Calculated properties

Compound  Space group  Case  Theory  Remark  Result
KAlS2  Ama2  -  DFT (LDA)  -  heat of formation -1.38 eV/atom
SrSnHgO2Cl2  Cm  -  DFT-PBEsol  -  lowest ω_opt(Γ) (< 0 if imaginary) 60.99 cm-1; direction-averaged optical dielectric constant 4.701; mean long-wavelength refractive index 2.168
CoMn  P4/mmm  -  DFT-HSE06  doubtful  volume per atom 13.8 Å³ per atom
CaMgRa2Se4  P2/m  -  DFT-PBEsol  without LO-TO splitting  highest Γ-point phonon frequency 212 cm-1
Au8CuCo  Cmmm  -  DFT-r2SCAN  not the ground state  volume per atom 16.4 Å³ per atom
MgK2GeS4  I-42m  -  vdW-DF2  -  heat of formation -1.32 eV/atom
Cs2GeF2Cl4  I4/mmm  -  HISS  -  calculated energy gap 5.26 eV
Ag3SbS2Te2  C2  -  PET-OMAD-S (machine-learned potential)  -  volume per atom 27.1 Å³ per atom
LiTi2Sb3  P-4m2  in the unit cell of Ti2ZnSb3  DFT-PBEsol  -  phonon-induced electrical resistivity parallel to the basal plane at 300 K 71.31 μΩ-cm; phonon-limited electrical resistivity ρc at 300 K 116.4 μΩ-cm; dimensionless electron–phonon coupling λel-ph 0.438; electronic mean free path at T = 300 K 2.717 nm
Mo2W2Ta  I4/mmm  -  EAM (force field)  without LO-TO splitting  highest Γ-point phonon frequency 216 cm-1
NiCdC2O6  R-3  -  DFT (LDA)  doubtful: it includes the strain energy of another functional's geometry  heat of formation -1.41 eV/atom
SnGe8Pb3  Pmm2  -  DFT (LDA)  -  volume per atom 27.6 Å³ per atom
ordered Cd0.75Mg0.25S0.75Se0.25  P3m1  -  DFT-r2SCAN  doubtful  orientation-averaged phonon thermal conductivity at 300 K 7.506 W/mK; lattice thermal conductivity κL along c at 300 K 4.993 W/mK; directionally averaged lattice thermal conductivity at 300 K without isotope scattering 7.728 W/mK
Rh2SrAs2  P3221  -  HSE12s  -  volume per atom 20.1 Å³ per atom
La2MgSiO6  I4/m  (001)-plane biaxial strain: -1.2%  DD-r2SCANH+SOC  -  calculated energy gap 5.60 eV
Be5CdS5Se  P3m1  -  DFT-PBEsol  -  heat of formation -0.91 eV/atom